Simulation summary

We ran r2SCAN+rVV10 on rescaled r2SCAN geometries on Ar trapped at a vacancy of Al in ScAl (space group Pm-3m) (Ar next to 8 Sc and 1 Al) (remark: not checked against measurements) and found that its interstitial Ar–vacancy binding energy without zero-point correction (positive = attractive) is 3.37 eV and its vacancy trap binding energy for the argon interstitial (attraction positive, r2SCAN ZPVE included) is 3.38 eV. We ran DFT (r2SCAN) on Ar bound to the Al vacancy in RhAl (rhodium aluminide) (space group Pm-3m, cubic) (Ar with 8 Rh and 6 Al neighbors) (remark: not checked against measurements; the small cell strains the interstitial, raising its energy) and found that its interstitial Ar–vacancy binding energy without zero-point correction (positive = attractive) is 7.06 eV and its ZPE-corrected binding energy of interstitial argon to the vacancy (positive for attraction) is 7.07 eV. When Ar trapped at a vacancy of Si in ZrSi2 (space group Cmcm) (the lowest of the inequivalent Si sites, Ar next to 12 Si and 4 Zr) is calculated with r2SCAN+rVV10 on rescaled r2SCAN geometries (remark: not checked against measurements; includes the vacancy's move to another kind of site), the interstitial Ar–vacancy binding energy without zero-point correction (positive = attractive) is 3.69 eV and the vacancy trap binding energy for the argon interstitial (attraction positive, r2SCAN ZPVE included) is 3.71 eV. We ran r2SCAN+rVV10 on rescaled r2SCAN geometries on Ar bound to the Ti vacancy in TiC (titanium carbide) (space group Fm-3m, cubic) (Ar with 5 Ti and 9 C neighbors, host C shifted to off-lattice positions) (remark: not checked against measurements; the lowest interstitial has a host atom off its site, which may take a high barrier to reach; the lone vacancy reconstructs, with host C displaced off the lattice sites) and found that its interstitial Ar–vacancy binding energy without zero-point correction (positive = attractive) is 4.83 eV and its vacancy trap binding energy for the argon interstitial (attraction positive, r2SCAN ZPVE included) is 4.84 eV. We ran PBEsol on rescaled r2SCAN geometries on Ar bound to the C vacancy in Ti2AlC (space group P6_3/mmc, hexagonal) (argon with 6 Ti in its first coordination shell) (remark: not checked against measurements) and found that its interstitial Ar–vacancy binding energy without zero-point correction (positive = attractive) is 0.65 eV and its vacancy trap binding energy for the argon interstitial (attraction positive, r2SCAN ZPVE included) is 0.64 eV. When Ar trapped at a vacancy of Ru in RuO2 (space group P42/mnm) (Ar next to 6 O) is calculated with DFT (r2SCAN) (remark: not checked against measurements; run without spin, though r2SCAN would give the crystal moments; the small cell strains the interstitial, raising its energy), the interstitial Ar–vacancy binding energy without zero-point correction (positive = attractive) is 5.03 eV and the ZPE-corrected binding energy of interstitial argon to the vacancy (positive for attraction) is 5.04 eV. We ran RPBE on rescaled r2SCAN geometries on Ar bound to the Co vacancy in CoAl (cobalt aluminide) (space group Pm-3m, cubic) (Ar with 8 Al and 6 Co neighbors) (remark: not checked against measurements; run without spin, though r2SCAN would give the crystal moments; the small cell strains the interstitial, raising its energy) and found that its interstitial Ar–vacancy binding energy without zero-point correction (positive = attractive) is 4.99 eV and its vacancy trap binding energy for the argon interstitial (attraction positive, r2SCAN ZPVE included) is 5.02 eV.